First-principles data

When an anti-aligned PtSe2 bilayer in the AbC AcB registry (atomic planes listed from the bottom, A/B/C for anions and a/b/c for cations) is calculated with rev-vdW-DF2 with spin-orbit coupling (remark: not checked against measurements), the VBM relative to the vacuum level above (at 0.24 of the way from Γ to K) is -5.152 eV, the layer-resolved VBM weight (layer 1, numbered bottom to top) is 54 %, the layer-resolved VBM weight (layer 2, numbered bottom to top) is 46 %, the conduction band edge position Ec relative to the upper vacuum level, at 0.50 of the way from the zone center to M is -4.725 eV, the fraction of the CBM state localized on layer 1 from the bottom is 43 % and the fraction of the CBM state localized on layer 2 from the bottom is 57 %.
We ran r2SCAN+rVV10 on a 4-layer stack of H-MoTe2 in AbA BcB CaC AcA stacking (atomic planes listed from the bottom, A/B/C for anions and a/b/c for cations) (remark: not checked against measurements) and found that its VBM at Γ relative to the vacuum level above is -5.014 eV, its layer-resolved VBM weight (layer 1, numbered bottom to top) is 2 %, its layer-resolved VBM weight (layer 2, numbered bottom to top) is 22 %, its layer-resolved VBM weight (layer 3, numbered bottom to top) is 54 %, its layer-resolved VBM weight (layer 4, numbered bottom to top) is 21 % and its conduction-band minimum (CBM) located 0.60 of the way from Γ to K, measured from the upper-surface vacuum level is -4.012 eV.
When a parallel two-layer stack with GaSe (AbbA) below and SnSe2 (BcA) above (stacking written from the bottom layer up, anion sites capitalized, lattice mismatch fully accommodated by strain) is calculated with rev-vdW-DF2 (remark: not checked against measurements), the VB edge position relative to E_vac on the upper side is -5.921 eV and the energy of the conduction band bottom with the top-side vacuum level set to zero is -5.421 eV.
We ran rev-vdW-DF2 on AbA/BcB/AbA/BaB-stacked 4L WSe2 (atomic planes listed from the bottom, A/B/C for anions and a/b/c for cations) (remark: not checked against measurements) and found that its VB edge position relative to E_vac on the upper side is -5.078 eV and its energy of the conduction band bottom with the top-side vacuum level set to zero is -3.997 eV.